First-principles data

ωB97M-V/C-PCM//B3LYP-D4 predicts that Si–O bond cleavage in SiF3-OSn(OH)3 (tin silicate cluster model) by HF2⁻ in aqueous solution (3 extra explicit H2O, [etchant] = 1 M, associative pathway) (remark: this method missed its lab check; includes the metal's uptake of water; the metal may hold too few waters; forms with a further bridge, which can be much lower, were left out) has a ΔG of the reactant complex vs. separated reactants (25 °C) of -63.4 kJ/mol, a ΔG(separated reactants → TS1) for Si-F formation with 2 H transfers at 25 °C of -45.4 kJ/mol, a Gibbs free energy of the first intermediate (adduct) relative to the separated reactants at 25 °C of -65.7 kJ/mol, a TS2 free energy vs. free reactants (2 H transfers, 25 °C) of -45.0 kJ/mol, a G_rel of intermediate 2 (adduct, 25 °C, reference: reactants at infinite separation) of -59.4 kJ/mol and a relative Gibbs energy of TS3 at 25 °C (Si-O bond formation and H transfer, separated reactants = 0) of -46.4 kJ/mol. ωB97X-D3(BJ) gives gaseous TePh2 (name: diphenyltellurium) a Te–C distance (center to ligand) of 2.097 angstrom and an angle subtended at Te by two C atoms of 95 °. optB88-vdW//rev-vdW-DF2 gives CoH(PF3)4* on Si-terminated CoSi2(111) precovered by N(CH3)2* at 2.7 nm⁻² (surface cell area 1.49 nm²) (remark: the same calculation in rev-vdW-DF2 missed its lab check on clean surfaces) a surface binding energy of the adsorbate, E_b (negative if bound) of -1.16 eV and a weakening of adsorption relative to the clean surface (positive if weaker) of -0.41 eV. LAK on r²SCAN geometries gives an O atom (bonded to 1 In, 1 Ga and 1 Zn; 2.69 Å from the defect) at interstitial H (charge -1; as H on metal; nearest metals Ga at 1.8 Å, In at 1.9 Å, Ga at 2.8 Å, Ga at 3.0 Å and Zn at 3.2 Å) in amorphous indium gallium zinc oxide with an atomic ratio of In:Ga:Zn = 1:4:1 (remark: such values missed their lab check; a learned potential made the glass; usually not the lowest form at this charge) an oxygen-17 quadrupolar coupling C_Q of 2.48 MHz. LAK on r²SCAN geometries gives an O atom (bonded to 2 In and 1 Ga; 3.49 Å from the defect) at interstitial H (charge -1; as a hydroxyl; nearest metals Ga at 2.4 Å, In at 2.6 Å, Ga at 2.7 Å, Ga at 2.9 Å and Ga at 2.9 Å) in amorphous In-Ga oxide (In:Ga = 1:5) (remark: such values missed their lab check; a learned potential made the glass; metals trap two of the electrons, and in HSE06 such forms are almost never as stable as charge +1) an oxygen-17 quadrupolar coupling C_Q of 3.57 MHz. HSE predicts that the Na_{Al} defect in α-Al2O3 (charge +1, spin 3/2, about C3 symmetry, nucleus: Na with 6 O at 2.12 to 2.23 Å, part of the defect, 2.12 Å from the atom with the most spin) (remark: the ground state is unsure) has an e²qQ/h for ²³Na of 1.30 MHz, a η_Q of 0.00, a Voronoi spin population of the atom of 0.041 electrons, a net s-electron spin within the atom's projector augmented-wave sphere of 0.005 electrons and a spin-up minus spin-down p occupation in the atom's PAW sphere of 0.014 electrons. r²SCAN predicts that an In atom (bonded to 6 O; 3.56 Å from the defect) at an O vacancy holding two H (charge +2; as one H on metal and a hydroxyl; the missing O was bonded to 3 In; nearest metals In at 2.0 Å, In at 2.1 Å, In at 2.3 Å, Zn at 3.4 Å and In at 3.6 Å) in a-In-Zn-O (cation ratio In:Zn = 5:1) (remark: such values missed their lab check, which had only other elements; a learned potential made the glass) has a ¹¹⁵In quadrupolar coupling constant C_Q of -283 MHz and an asymmetry parameter η of the electric field gradient tensor of 0.86. PBEsol ΔSCF on r²SCAN+rVV10 geometries predicts that a C atom (in C2H8NSi; bonded to 3 H and N; one of 2 alike) of reacted SiH3(NMe2) (split into C2H8NSi (on O) and H (on Si)) on dehydrated amorphous SiO2 with strained, exposed Si sites and 1.4 free OH/nm² (θ = 0.69 nm⁻²) (remark: its lab check passed, but had no case like this; one small patch, and a learned potential made the glass; the surface is metastable, as it has a lower form; other products may be lower) has an E_B(C 1s) (adsorbate-free surface E_vac = 0, calibrated to one experimental line) of 291.31 eV. HSE predicts that Au on Si's site next to interstitial O in diamond cubic Si in Fd-3m (in its lowest form at each charge) has a (0/-) level relative to the valence band maximum of 0.72 eV, a pressure dependence of the (0/-1) level above E_V, d(E_T − E_V)/dP of -3 meV/GPa and a pressure derivative of the (0/-1) level depth below the conduction-band minimum of -15 meV/GPa. RPBE//rev-vdW-DF2 predicts that the reaction SiBrI3* → SiBrI2* + I* on Si-terminated HfSi(210) (axes b < c < a) (remark: it probably has a faster way to split; a reactant or product has no intact minimum) has an energy of the activated complex relative to the reactant in the gas phase of -1.52 eV. rev-vdW-DF2 predicts that the band of the bend of NH bonded to two Si (the lower in wavenumber of 2 such; one mode per cell) at the reacting site before the step N-H* + N-Hf(NH2)3* → (N)2Hf(NH2)2* + NH3 (earlier: HfCl4 binds at N-H and loses Cl as HCl, then NH3 replaces the grafted group's Cl with NH2, releasing HCl (three times)) on β-Si3N4(0001) functionalized with NH2 at 6.0/nm² and NH at 6.0/nm² (cell area 1.5 nm²) (remark: not checked against measurements) has an absolute IR intensity A per cell (E-field perpendicular to the surface) of 0.5 km/mol. CCSD(T)//ωB97X-D3(BJ) predicts that the gas-phase oxidative addition Rh(CH2CHCH2)(CO)2 + H2S → RhH(CH2CHCH2)(SH)(CO)2 (remark: the same calculation in ωB97M-V missed its lab check on activation energies; its basis overbinds saddles with such heavy atoms, so the barrier is probably too low) has a 298 K activation enthalpy for the singlet channel measured from the separated-reactant asymptote of 54.6 kJ/mol. r²SCAN+rVV10 predicts that the reaction PHC(CH3)3* → PH* + H* + CH2C(CH3)2(g) (β-hydride elimination; the group's β H atom goes to a surface Ge atom that is two bonds from its site) at the two atoms of one dimer (Ge-PHC(CH3)3 and Ge-H) on otherwise clean Si(001)-2×1, with its top layer of Ge (2.36 nm² cell) (remark: not checked against measurements) has a barrier height of 2.25 eV and a reverse barrier from an intermediate of 1.35 eV. RPBE gives O diffusion along the Σ11 (113)[1-10] symmetric tilt grain boundary in fcc Ir (remark: the same calculation in r2SCAN missed its lab check) an O interstitial migration barrier along [1-10] of 1.16 eV and an O interstitial migration barrier along [33-2] of 1.72 eV. DD-r²SCAN predicts that the N_{O} defect in anatase (TiO2) (spin-polarized, total moment 1 μB at charge state +6 and 0 μB at charge state +5, not the lowest-energy structure but a metastable one at charge state +6) (remark: it has rearranged away from the named sites; one charge is never the lowest (negative U); an unsure charge correction; the host itself traps this carrier about as well) has a (6+/5+) level relative to the valence band maximum of 0.64 eV and a (6+/5+) level's depth below the conduction band minimum of 3.33 eV. r²SCAN predicts that a Si dangling bond (backed by two C and one N) with P in place of the Si near the interface of nitrided SiO2 on 4H-SiC(11-20) (0.7 Å into the 4H-SiC from interface 2) (remark: one site in one model; the same calculation in HSE06 missed its lab check) has an ε(+1/0) − E_VBM, 4H-SiC of 0.24 eV.